[r²SCAN] Hf5C3Sn2 (No. 12), neutral missing Hf atom (V_{Hf}) (site 3 of 3), supercell size: 30 atoms, reference: pure elements: formation energy E_f = 4.54 eV